atom of chlorine in place of silicon at the coincidence boundary between (0001)-oriented ruthenium and the Si-terminated (111) face of CoSi2, substituting for Si 1.0 Å from the interface plane, one solute atom per 0.86 nm², matched at 7:13 surface cells, rotated by 5.2°, Ru strained by 2% and 2% / r2SCAN (remark: not checked against measurements; an idealized interface, with no sites tried inside the Ru) / segregation energy from a substitutional site in bulk CoSi2 (negative if bound) -0.53 eV
alpha-Al2O3 [R-3c], Ge on Al's site, charge -2, spin 1/2, about C3 symmetry, nucleus: Al with 6 O at 1.86 to 1.97 Å, 3.21 Å from the atom with the most spin / PBEsol on HSE06 geometries (remark: this charge is never the stable one; the isotropic part lacks core polarization) / isotropic ²⁷Al hyperfine coupling a -3.14 MHz / axial ²⁷Al hyperfine coupling b (A∥ = a + 2b) 0.56 MHz
Cu(100) (clean surface), ordered monolayer of the carboxylic acid C7H6O2 (R-COOH → RCOO* + ½ H2, R = phenyl), 4.51 molecules per nm², 2 per cell / rev-vdW-DF2 (remark: this kind of calculation missed its lab check; such changes were mostly too negative) / change in work function on coating -1.40 eV
zinc-blende GaAs, Zn interstitial, in the lowest form on its migration path / HSE06 (remark: the same calculation in r2SCAN missed its lab check) / isotropic principal value of the elastic dipole (positive if it expands the crystal) (charge +2, Fermi level at the valence band top) 8.5 eV
non-crystalline HfO2 with 6.7 F atoms per square nanometre, reaction Hf* + F* + HBr(g) → HfBr* + HF(g) at a top Hf atom (originally bonded to 5 F and 1 O), 1.19 nm² cell / rev-vdW-DF2//r²SCAN+rVV10 (remark: not checked against measurements; one patch of a glass that a learned potential made; the surface is metastable, as it has a lower form) / reaction energy of the ligand's uptake 0.19 eV
a-In–Ga–Zn–O with cation ratio In:Ga:Zn = 10:1:1, O atom (neighbours Ga at 1.87 Å (which has 4 O), In at 2.11 Å (5 O), In at 2.22 Å (5 O)), defect-free, quenched sample 1, 1 eV broadening, energy scale calibrated to ZnO's measured peak / r²SCAN with a full core hole (remark: such values missed their lab check; a learned potential made the glass) / onset of the O K-edge absorption (where the cross-section reaches 0.25 Mb) 531.61 eV / centroid of the O K-edge absorption (over 528 to 548 eV) 538.14 eV / peak energy of the O K-edge absorption (1st of 2 peaks) 532.9 eV / peak energy of the O K-edge absorption (2nd of 2 peaks) 540.1 eV
CO2* dissociation to CO* + O* on O/Ir(111) with an initial coverage of 5.8 O atoms/nm², 1.03 nm² cell / rev-vdW-DF2 (remark: the barrier may be too high, as the path starts above the reactants' lowest state) / O-C distance in the transition state (breaking bond) 1.81 Å / magnitude of the transition state's imaginary frequency (rigid slab) 360 cm-1 / net Bader charge on the adsorbate in the transition state -0.69 e / zero-point correction to the forward barrier -0.06 eV
SiClN(CH3)2(ads) → SiN(CH3)2(ads) + Cl(ads) on Si-terminated NiSi2(111) / harmonic transition-state theory on RPBE//rev-vdW-DF2 / log10 of the forward rate constant in s⁻¹ (200 °C) 11.4 / log10 of the forward rate constant in s⁻¹ (300 °C) 11.9 / log10 of the forward rate constant in s⁻¹ (400 °C) 12.2 / log10 of the backward rate constant in s⁻¹ (300 °C, per site at unit coverages) 9.8